| formula | system | functional | remark | E(+2/+1) − EV, with EV of amorphous ZrO2 [eV] |
|---|---|---|---|---|
| near-interfacial V_O in an amorphous ZrO2/Al2O3 bilayer, both layers amorphous | d = 0.0 Å from interface 1 into a-Al2O3, first shell 2 Al / 1 Zr | TASK | one site in one model; one charge is only metastable; the glass itself may hold the carrier; not converged with the cell's size; an unsure charge correction; a lower structure may be missing; the same calculation in HSE06 missed its lab check | 5.01 |